crystal  space group  case  method  remark  result
Ta2Se9  No. 2  neutral Se monovacancy (V_{Se}) (site 4 of 9), 44-atom cell  r2SCAN+D3(BJ)  doubtful: the cell, or its vacuum, may be too small for this result  average outward breathing displacement of the defect's nearest neighbours -0.211 Å; max. displacement of host atoms 1.026 Å
chromium gallium carbide MAX phase  No. 194  Y at the Cr position (Y_{Cr}), 1 in 16  BEEF-vdW  doubtful: it includes the strain energy of another functional's geometry  substitution energy E_sub 0.71 eV
NbSi2C3  No. 44  -  PET-OMat-S (machine-learned potential)  -  min. optical phonon freq. at Γ (imag. as negative) 173.4 cm-1
cubic thallium manganese chloride  -  neutral Cl monovacancy (V_{Cl}), 30-atom cell  GGA-PBEsol  doubtful  net spin magnetization integrated over the cell 0.000 μ_B; largest local magnetic moment (spin contribution) 4.169 μ_B